Calculated properties

alpha-quartz germania, Hf-P pair (Hf_Ge–P_Ge), charge +1, C1 symmetry, atom: the defect's P, with 4 O as neighbours
functional: r²SCAN
on-site force constant (stiffest axis, with all other atoms held): 69.3 eV/Å²
on-site force constant (middle axis, with all other atoms held): 59.8 eV/Å²
on-site force constant (softest axis, with all other atoms held): 59.0 eV/Å²

self-trapped holes (a peroxide at charge +2) in amorphous Ga-Zn oxide (Ga:Zn = 1:5), in a few-Å radius around a VBM O site, initial first shell: 4 Zn at 1.90, 1.98, 1.98, 2.01 Å
functional: r²SCAN
remark: a learned potential made the glass; not checked against measurements, and a related check on crystals missed; a single hole may be bound too weakly; one site in one model; includes a lasting rearrangement of the glass; the holes would rather be in the valence band
effective correlation energy U: -0.06 eV

clean (0001) face of α-phase Al2O3, band of the rock of CH3 bonded to N (the 3rd highest in wavenumber of 4 such; one mode per cell) at the reacting site after the step SiMe2(NMe2)2 → SiMe2(NMe2)* + NMe2*, cell area 1.4 nm²
functional: GGA-PBEsol
remark: not checked against measurements; other bonds also changed, which the equation doesn't show; the product may have lower forms
infrared intensity (per cell, field normal to the surface): 1.0 km/mol

nitrogen substituting for oxygen near the interface of amorphous HfO2 on amorphous In3GaZn2O8, layer: amorphous HfO2, distance from interface 1: 0.5 Å, bonded atoms: 2 Hf + 1 In + 1 Zn
functional: HISS
remark: one site in one model; includes a wider rearrangement of the stack; the same calculation in HSE06 missed its lab check
effective correlation energy U (charge 0): -0.94 eV

C_S + C_S (top–bottom nearest neighbors) in WS2 (2H, free-standing monolayer)
functional: rev-vdW-DF2
remark: not checked against measurements
formation energy when neutral (from graphite and α-S): 6.93 eV

bare (110) face of InP, surface In atom (bonded to 3 P, and to N of the adsorbate; 0.5 Å below the adsorbate-free surface's top heavy atom) beside intact adsorbed NH3, surface coverage 0.68 nm⁻²
functional: PBEsol ΔSCF on r²SCAN+rVV10 geometries
remark: its lab check passed, but had no case like this; its calibration, in a metal, may not carry over
core-level In 3d5/2 binding energy (from the vacuum level of the adsorbate-free surface, calibrated to one measured line): 449.16 eV

bulk LaCl3 (P63/m), etch reaction LaCl3(s) + N2H4(g) → LaCl3(N2H4)(g)
functional: ωB97M-V//r²SCAN+rVV10
remark: only r2SCAN+rVV10 has a lab check's verdict
overall reaction energy per atom removed: 2.49 eV

pristine CoSi2(111) terminated by a complete Si–Co–Si triple layer, surface Si atom (bonded to 3 Co, and to N of the adsorbate; 0.1 Å above the adsorbate-free surface's top heavy atom) beside intact adsorbed SiH3(NMe2), surface coverage 0.91 nm⁻²
functional: RPBE ΔSCF on r²SCAN+rVV10 geometries
remark: its lab check passed, but had no case like this; at best metastable, as a reacted form is lower
core-level Si 2p3/2 binding energy (from the Fermi level, calibrated to one measured line): 99.49 eV
core-level Si 2p3/2 binding-energy shift (relative to the substrate's own line): -0.01 eV

fluorinated MgO(111), with 13.1 bridging F per nm², after adsorbing 2.2 HF per nm², removal of one surface atom as H2O(g), 0.92 nm² cell
functional: r²SCAN+rVV10
remark: not checked against measurements; an upper bound
removal energy (at the easiest site found, with any ligands taken from the surface): 3.93 eV

a free-standing (101) film of 6 cation layers cut from tetragonal (P42/nmc) HfO2, indexed on a 3.6 × 3.6 × 5.2 Å cell, with 2 H2O taken up on each face, doped with 1 La for Hf and 1 interstitial H per 45 Å² cell, dopants in the middle layers
functional: r²SCAN+rVV10
remark: not checked against measurements; sensitive to the arrangement of H
mean change on doping in the bond vectors of cation layer 1 (counted from the face with the higher vacuum level before doping): 0.05 Å
mean change on doping in the bond vectors of cation layer 2 (counted from the face with the higher vacuum level before doping): 0.12 Å
mean change on doping in the bond vectors of cation layer 3 (counted from the face with the higher vacuum level before doping): 0.24 Å
mean change on doping in the bond vectors of cation layer 4 (counted from the face with the higher vacuum level before doping): 0.36 Å
mean change on doping in the bond vectors of cation layer 5 (counted from the face with the higher vacuum level before doping): 0.12 Å
mean change on doping in the bond vectors of cation layer 6 (counted from the face with the higher vacuum level before doping): 0.05 Å

initial complex of Si(CH3)2(OCH3)2 with Al(CH3)3 on the gas-phase ligand-exchange pathway to Si(CH3)3(OCH3) + Al(CH3O)(CH3)2, multiplicity = 1
functional: r²SCAN-D4//ωB97X-D3(BJ)
remark: not checked against measurements
enthalpy at 298 K relative to the separated reactants: -81.8 kJ/mol

hydrogen at an interstitial site near the junction of monoclinic-phase ZrO2(001) and amorphous SiO2, 1.5 Å from interface 1 on the amorphous SiO2 side, Fermi level at the monoclinic ZrO2 VBM, H2 molecules as reference, 1 O neighbours (q = +1), 1 Si neighbours (q = -1)
functional: r²SCAN
remark: one site in one model; the H stays a proton, with its electrons on the stack's own atoms; not checked against measurements
formation energy (charge 0): 1.28 eV

Mg3CdTe4 (P-43m), N on Te's site, an ordered alloy
functional: HSE
remark: a lower state may be missing; a further charge may be stable; not checked against measurements
highest stable charge: 1 e
lowest stable charge: -1 e

gaseous Mo(N(CH3)2)I3
functional: r²SCAN-D4//ωB97X-D3(BJ)
remark: the singlet is spin-contaminated, so the true gap may be twice this
energy of the singlet relative to the triplet: 34.5 kJ/mol

bare (110)-oriented molybdenum surface, Si atom (bonded to 4 Mo of the surface) of reacted SiI4 (split into Si (on Mo) and 4 × I (on Mo)), surface coverage 0.89 nm⁻²
functional: RPBE ΔSCF on r²SCAN+rVV10 geometries
remark: its lab check passed, but had no case like this; other products may be lower
core-level Si 2p3/2 binding energy (from the Fermi level, calibrated to one measured line): 98.28 eV

amorphous In-Ga-O with In:Ga = 1:5, O atom (bonded to 1 In and 2 Ga; 3.67 Å from the defect) at interstitial H (charge +1; as a hydroxyl; nearest metals Ga at 2.3 Å, Ga at 2.5 Å, Ga at 2.6 Å, Ga at 2.7 Å and Ga at 2.9 Å)
functional: LAK on r²SCAN geometries
remark: such values missed their lab check; a learned potential made the glass; the sign means little, as η is near 1
quadrupole coupling C_Q of ¹⁷O: -5.36 MHz

decomposition of surface-bound N2O to surface-bound N2 and O on Rh(111) with 6.0 coadsorbed Cl atoms per nm², surface cell area 1.01 nm²
functional: rev-vdW-DF2
N-O distance in the transition state (breaking bond): 1.57 Å
magnitude of the transition state's imaginary frequency (rigid slab): 500 cm-1
net Bader charge on the adsorbate in the transition state: -0.67 e
zero-point correction to the forward barrier: -0.08 eV

Cl-exchanged Ge(111):H (one H per top Ge atom) with 0.8 H per nm² converted to Cl, 1.25 nm² surface cell
functional: HSE06//r²SCAN+rVV10
remark: r2SCAN+rVV10 missed its lab check on level shifts
highest occupied level of the slab's upper half (relative to vacuum): -5.01 eV
lowest unoccupied level of the slab's upper half (relative to vacuum): -3.84 eV

Sc in place of one Mo atom 0.6 Å below the Si-terminated Mo3Si(110) surface
functional: rev-vdW-DF2
height of Sc above the clean surface's top atoms: -0.22 Å
displacement of Sc from the lattice site: 0.35 Å
distance from Sc to the nearest Si: 2.66 Å
distance from Sc to the nearest Mo: 2.79 Å
Bader charge of Sc: 1.38 e
largest displacement of a host atom: 0.12 Å

isolated In adatom at the B-type step (triangular microfacet) on Pt(111)
functional: r²SCAN+rVV10
remark: this method missed its lab check on metal adatoms; the slab's magnetism may be an artefact
adsorption energy at the step's foot, from the free atom (negative if bound): -4.744 eV

individual W atom on an uncovered TiC(100) substrate
functional: rev-vdW-DF2
remark: the same calculation in r2SCAN+rVV10 missed its lab check on barriers
hopping diffusion barrier in the easiest direction: 1.206 eV

hexafluoroacetylacetone (enol) adsorbed on GaN(0001), with NH2 on three in four of the top Ga atoms and NH3 on the rest, molecular adsorption, coverage 0.95 nm⁻²
functional: ωB97M-V//r²SCAN+rVV10
remark: not checked against measurements; the slab has an unscreened polarization field; at best metastable, as a reacted form is lower in r2SCAN+rVV10
adsorption energy (negative if bound): -0.73 eV

CH2NCCH adsorbed on η2-CuAl(001) terminated by Al and Cu (axes b < c < a)
functional: rev-vdW-DF2
remark: this method missed its lab check
adsorption energy (negative if bound): -3.49 eV
formation energy (against CH4(g), NH3(g) and H2(g)): 3.75 eV

amorphous In-Zn oxide (In:Zn = 2:1), In atom (bonded to 5 O; to 6 O without the defect; 2.61 Å from the defect) at an O vacancy (charge +2; the missing O was bonded to 3 In and 1 Zn; nearest metals In at 2.3 Å, In at 2.3 Å, In at 2.6 Å, Zn at 2.7 Å and In at 3.3 Å)
functional: LAK on r²SCAN geometries
remark: such values missed their lab check, which had only other elements; a learned potential made the glass; includes a lasting rearrangement of the glass
quadrupole coupling C_Q of ¹¹⁵In: 286 MHz